{"formula": "Zr", "sg": "P63/mmc", "case": "Mn on Zr's site at the I2 stacking fault on (0001)", "xc": "r2SCAN", "remark": "this method missed its lab check", "change in fault energy per 1% of sites, estimated for a dilute random solid solution [mJ/m²]": -7.4}
{"formula": "alpha-aluminium oxide", "case": "silicon–calcium defect pair (Si_Al–Ca_Al), charge +2, spin 1, about C1 symmetry, nucleus: Si with 6 O at 1.80 to 1.84 Å, part of the defect, 5.28 Å from the atom with the most spin", "xc": "DD-PBE0 on HSE06 geometries", "Voronoi spin population of the atom [electrons]": 0.000}
{"formula": "formation of NH₂* and H* from NH₃* on the Ir(111) slab with Cp preadsorbed at a surface density of 1.9 nm⁻²", "case": "1.61 nm² cell", "xc": "rev-vdW-DF2", "remark": "this method missed its lab check on clean surfaces' barriers; the layer has a lower arrangement that the search missed", "activation barrier relative to the adsorbed reactant [eV]": 1.16}
{"formula": "cubic aluminium antimonide (AlSb)", "sg": "F4̄3m", "case": "Si_Al substitutional defect at a 30° Shockley partial with Al core, Burgers vector 1/6⟨112⟩, line along ⟨110⟩, glide plane (111), core structure: glide set, with its core atoms paired along the line, one defect per 17.5 Å of line", "xc": "r2SCAN", "nearest-neighbour distance of Si in the bulk, charge state +1 [angstrom]": 2.63, "Löwdin partial charge of Si in the bulk for the +1 charge state [e]": 0.06}
{"formula": "(110) In₀.₅Ga₀.₅As capped with Al₂O₃", "case": "added F atom (bonded to 1 Al at 1.79 Å; 2.2 Å into the amorphous Al2O3 from the interface) at an As dangling bond (backed by two Ga and one In) with added F (charge -2; 0.7 Å into the amorphous Al2O3 from the interface) in a stack", "xc": "PBEsol ΔSCF on HSE06 geometries", "remark": "atoms' shifts narrowly missed their lab check; one small model of the interface; the alloy is an ordered stand-in; the passivant doesn't stay bonded at the defect; the defect has rebonded away from its first site", "fluorine 1s core-electron binding energy (ref. In₀.₅Ga₀.₅As VBM, single-line experimental calibration) [eV]": 684.36}
{"formula": "β-trisilicon tetranitride", "sg": "P6₃/m", "case": "vacancy–carbon defect pair (V_N–C_N), on the N site with 3 Si neighbours at a mean 1.73 Å and the N site with 3 Si neighbours at a mean 1.74 Å, net spin 1 μB at charge +1 and 0 μB at charge 0, in a metastable form at charge +1", "xc": "HISS", "remark": "one charge is never the lowest (negative U)", "ΔQ (+1/0) [amu^½ Å]": 5.41, "peak atomic displacement for the +1/0 charge-state pair [angstrom]": 0.73}
{"formula": "amorphous indium zinc oxide with an atomic In:Zn ratio of 1:3", "case": "O atom (bonded to 1 In and 3 Zn; 3.62 Å from the defect) at an O vacancy (charge +2; the missing O was bonded to 3 In and 1 Zn; nearest metals In at 2.0 Å, Zn at 2.3 Å, In at 2.4 Å, In at 2.7 Å and In at 3.5 Å)", "xc": "r2SCAN", "remark": "not checked against measurements; a learned potential made the glass; includes a lasting rearrangement of the glass; without the cell's charged background, about 0.2 eV higher per unit of positive charge; with the core hole its sign may differ", "ΔEB(O 1s, initial state) with respect to the pristine-film O average [eV]": -0.12, "initial-state O 1s core-level binding energy shift relative to the same atom in the defect-free structure [eV]": 0.08}
{"formula": "zinc monoselenide (ZnSe)", "case": "niobium substitutional on zinc (Nb_Zn)", "xc": "r2SCAN with HSE06 band edges", "remark": "less sure for a partly filled d or f shell; the host's gap may be too narrow", "charge-state transition level (+/2+) referenced to the VBM [eV]": 0.49, "charge-state transition level (+/2+) under the CBM [eV]": 1.93, "charge-state transition level (0/+) referenced to the VBM [eV]": 2.23, "charge-state transition level (0/+) under the CBM [eV]": 0.19}
{"formula": "vapor-phase oxidative addition Ir(Me-amd)(CO)₂ + N₂H₄ ⟶ Ir(Me-amd)(NH₂)₂(CO)₂", "case": "Me-amd: N,N'-dimethylacetamidinate", "xc": "ωB97X-D3(BJ)", "q_Hirshfeld(Ir) in the product [e]": 0.32}
{"formula": "O at the coincidence interface of Cu(111) with Mo(110)", "case": "one solute atom per 1.11 nm², matched at 10:8 surface cells, rotated by 5.3°, Mo strained by 0.3% and -1.7%", "xc": "r2SCAN", "remark": "this method missed its lab check; an idealized interface, with no sites tried inside the Mo; the conductor would break within itself first", "change in Griffith work of interfacial separation per solute atom (Rice-Wang, negative if embrittling), solute on the molybdenum fracture surface [eV]": -2.71, "Δ(2γ_int), solute on the Mo fracture surface [J/m2]": -0.39}
{"formula": "inward migration of atomic carbon at the (100) surface of molybdenum", "case": "1.3 C atoms/nm², from its most stable site on the surface to that up to 2.15 Å deep", "xc": "BEEF-vdW on rescaled rev-vdW-DF2 geometries", "remark": "the same calculation in rev-vdW-DF2 missed its lab check", "overall electronic energy barrier (w/o ZPVE) [eV]": 3.87}
{"formula": "defect complex of N_O and H near the interface of amorphous Al₂O₃ on amorphous InGaZnO₄", "case": "2.7 Å into the amorphous InGaZnO4 from interface 2", "xc": "r2SCAN", "remark": "one site in one model; the defect moves or rebonds away from this site; an unsure charge correction; the passivant doesn't stay bonded at the defect; a nearby site is lower; a lower state of another sort isn't counted; includes a wider rearrangement of the stack; not checked against measurements", "binding energy of H relative to a free H atom (positive if bound), charge state +5 before and after binding [eV]": 3.16, "Eb(H) at EF = EV of a-InGaZnO₄ (vs. free H atom, Eb > 0 means bound) [eV]": 4.07}